low-density amorphous InGaZnO$_{4}$ (5.24 g/cm³), O atom (bonded to 3 In; to 4 In without the defect; 3.52 Å from the defect) at an O vacancy (charge +2; the missing O was bonded to 3 In and 1 Zn; nearest metals In at 2.4 Å, In at 2.6 Å, Zn at 2.8 Å, In at 3.2 Å and Zn at 3.3 Å); LAK on r2SCAN geometries (remark: such values missed their lab check; a learned potential made the glass; includes a lasting rearrangement of the glass; the sign means little, as η is near 1); oxygen-17 quadrupolar coupling C_Q -3.73 MHz